Simulation summary

B3LYP predicts that Sn₃ZnO₄ (Pmm2) (ordered Pmm2 structure with 45% unlike-atom pairs) (remark: doubtful: it includes the strain energy of another functional's geometry) has a total energy with respect to the Pmm2 configuration with 35% unlike-atom pairs of 0.026 meV/atom.